Simulation summary

PBEsol run on PbZrP2O8 [C2/m], on the lattice of BaZrP2O8 (remark: doubtful) finished: hole effective mass (harmonic mean over directions) = 3.189 m₀
HSE12s run on LaIrSbO6 [P312] finished: net spin moment = 0.11 μB per atom
PBEsol run on Y2Ni4In3 [P-3m1], on the lattice of Y2Pd4In3 finished: average DOS within approximately ±0.2 eV of the Fermi level = 0.721 states/eV per atom
r2SCAN50 run on In8P3Sb5 [Cm], Cm order with 46% unlike pairs (remark: doubtful: it includes the strain energy of another functional's geometry) finished: ΔE relative to the Cm ordered structure (54% unlike pairs) = 17.53 meV atom⁻¹
PBEsol run on Ag3POS3 [Cm] finished: hole effective mass (harmonic mean over directions) = 0.645 m₀
SOGGA11 run on Sc3ZrPd2 [P4/mmm] finished: average volume per atom = 20.6 Å³/atom
AM05 run on CV2 [P-3m1] finished: average DOS within approximately ±0.2 eV of the Fermi level = 0.562 states/eV per atom, average Fermi velocity = 2.132 10⁵ m/s
GW (G0W0 from r2SCAN) run on Sc2SSe2 [C2/m] finished: calculated minimum direct energy gap = 2.749 eV